{"formula": "β-Si3N4(0001) with a mixed termination of Si-H at 6.0 nm⁻² and NH at 6.0 nm⁻²", "case": "reaction RuO4 → RuO4(H)* (in which the surface's Si-H bond parts, with what it took from the surface in brackets), 1.50 nm² cell", "xc": "r2SCAN+rVV10", "O-Si distance at the transition state (a bond that the reaction forms) [Å]": 3.26, "O-H distance at the transition state (a bond that the reaction forms) [Å]": 1.40, "Si-H distance at the transition state (a bond that the reaction breaks) [Å]": 1.63, "lower bound on the transition state's imaginary frequency [cm-1]": 735}